Hf₆NO (R-3), at 6 GPa by optB88-vdW => calculated band gap 0.0 eV
CsCl-type MgO, at 8 GPa by r2SCAN meta-GGA => effective mass of electrons 0.33 m0
SnPb₄Se₂Te₃ (R-3m) by GW (G0W0 from r²SCAN) => calculated direct band gap 0.678 eV
W₂NiLa₂Sr₂O₁₂ (R-3m), at 10 GPa by r2SCAN meta-GGA => a-axis length 5.464 Å, cell parameter along the c axis 26.08 Å, theoretical density 7.917 g/cm3, average distance from each atom to its closest neighbor 2.040 Å, smallest first-neighbour distance of oxygen 1.837 Å, maximum distance from O to its first-shell neighbors 1.978 Å
CaWO4 (I41/a) by Hartree-Fock => calculated direct band gap 14.48 eV
Ga₂Sr₃As₄ (C2/m), uniaxial strain ∥ [010]: +1% by HSE06 hybrid DFT (remark: doubtful) => calculated band gap 0.3 eV
K2Cu3Br5 (C2/m) by TPSS (remark: doubtful: it includes the strain energy of another functional's geometry) => enthalpy of formation -0.8 eV per atom
D03 Fe₃Ge by r2SCAN meta-GGA (remark: doubtful) => elastic stiffness coefficient c11 138.7 GPa, elastic stiffness coefficient c12 175.4 GPa, elastic stiffness coefficient c44 97.09 GPa
α-YC₂, uniaxial strain ∥ [110]: +2% by r2SCAN meta-GGA => mean lateral strain ε_lat -0.259 %
Ca2Ag (P-62m) by PET-OMAD-S (machine-learned potential) => bulk modulus K 30 GPa
Ir₃Fe (Pm-3m) by WC => net magnetic moment μ 0.0 μ_B/atom
NiCoIr₆ (C2/m), 120° spiral spin structure by DFT-LDA (remark: doubtful) => ΔE with respect to the parallel-spin start -0.006 meV per Co atom
Cu2SiTe3 (Cc) by r²SCANh => calculated direct band gap 1.057 eV
VNb₃C₃ (R3m) by r2SCAN meta-GGA => electronic density of states near the Fermi level (within about 0.2 eV) 0.461 states/eV per atom
Hf2VWC4 (C2/m) by r2SCAN meta-GGA => average nearest-neighbor distance at the 6-coordinate V site 2.166 Å
PtNiSr₂O₆ (P-3m1) by GGA-PBEsol => lowest zone-center optical phonon frequency (negative if imaginary) 64.78 1/cm
Nb2MoO8 (Cmm2), on the lattice of V2MoO8 by B3LYP => calculated direct band gap 3.526 eV
orthorhombic NiGe (Pnma) by LDA (VWN) => electronic density of states near the Fermi level (within about 0.2 eV) 0.294 states/eV per atom
CrTe₂ (Pnnm), +1% (001) biaxial strain, out-of-plane dimension fixed by r2SCAN meta-GGA (remark: not the ground state) => electronic density of states near the Fermi level (within about 0.2 eV) 0.559 states/eV per atom, highest spin magnetic moment among all atomic sites 3.188 μ_B, ΔE vs. the undeformed cell 2.100 meV per atom, average in-plane stress (tensile positive) 1.333 GPa
Au₃Co₂Ti₃ (P-62m) by WC (remark: doubtful: it includes the strain energy of another functional's geometry) => enthalpy of formation -0.5 eV per atom
TiMg₂O₄ (P-3m1) by BLYP (remark: doubtful) => effective mass of electrons 4.52 m0
ErRbS₂ (R-3m), at 2 GPa by GGA-PBEsol => net magnetic moment μ 0.8 μ_B/atom
perovskite VSrO₃, uniaxial strain ∥ [110]: +1.5% by CHGNet 0.3.0 (machine-learned potential) => ΔE vs. the undeformed cell 0.708 meV per atom, uniaxial stress σ (positive in tension) 1.340 GPa
NbAlSr₂O₆ (Fm-3m), uniaxial ε_[111] = +3.6%, ε_⊥ = 0 by GLLB-SC => effective mass of electrons 1.25 m0